formula & space group & case & theory & work function Φ [eV] \\
\hline
Pd$_5$ZnP & P4/mmm, tetragonal & (111)-oriented surface & r2SCAN meta-GGA & 4.89 \\
Heusler ScNi$_2$Al & - & (210)-oriented surface, no spin & DFT (PBEsol) & 3.82 \\
Au$_4$Cd$_{10}$As & R$\bar{3}$m, rhombohedral & (01$\bar{1}$5)-oriented surface & r2SCAN meta-GGA & 3.91 \\
LuRu2P2 & I4/mmm & (001) surface & r2SCAN meta-GGA & 2.30 \\
Fe$_5$B$_2$ & C2/c, monoclinic & (11$\bar{3}$)-oriented surface & r2SCAN meta-GGA & 4.38 \\
Zr$_6$ON$_2$ & Pnnm, orthorhombic & (213)-oriented surface & r2SCAN meta-GGA & 3.15 \\
Ni2MnSi & Fm-3m & (331) surface & r2SCAN meta-GGA & 4.31 \\
LaGeBi & Cmcm, orthorhombic & (131)-oriented surface & r2SCAN+rVV10 & 3.70 \\
TmMn6Si6 & P6/mmm & (10-11) surface & r2SCAN meta-GGA & 4.63 \\
YPd2O4 & I41/a & (211) surface & r2SCAN meta-GGA & 5.01 \\
HfTiN2 & R-3m & (10-14) surface & r2SCAN meta-GGA & 2.35 \\
Ti$_2$CuSi$_2$ & C2/m, monoclinic & (311)-oriented surface & r2SCAN meta-GGA & 4.19 \\
Ca$_2$Ir$_3$O$_8$ & R$\bar{3}$m, rhombohedral & (0001)-oriented surface & r2SCAN meta-GGA & 2.66 \\
RhPt$_3$Sb$_8$ & P2/m, monoclinic & (110)-oriented surface & r2SCAN+rVV10 & 4.96 \\
Li3Sr3Ni4N4 & Immm & (001) surface & r2SCAN meta-GGA & 2.57 \\
RbMnTe$_2$ & I$\bar{4}$m2, tetragonal & (110)-oriented surface & r2SCAN meta-GGA & 4.33 \\
CaRu2Si2 & I4/mmm & (001) surface & r2SCAN meta-GGA & 2.25 \\
PdAg & Pm$\bar{3}$m, cubic & (211)-oriented surface & r2SCAN meta-GGA & 4.84 \\
MnBe$_2$ & P6$_3$/mmc, hexagonal & (20$\bar{2}$1)-oriented surface & r2SCAN meta-GGA & 4.64 \\
YZrB$_4$ & P6/mmm, hexagonal & (11$\bar{2}$4)-oriented surface & r2SCAN meta-GGA & 3.35 \\
Ni2HfSb & P63/mmc & (10-10) surface, no spin & r2SCAN meta-GGA & 4.85 \\
RbTl$_2$Sn$_2$ & I4/mmm, tetragonal & (213)-oriented surface & r2SCAN+rVV10 & 3.53 \\
LaMg$_2$P$_2$ & P$\bar{3}$m1, trigonal & (10$\bar{1}$2)-oriented surface & DFT (PBEsol) & 3.51 \\
CaAg3Ga2 & Cmmm & (041) surface & r2SCAN meta-GGA & 3.85 \\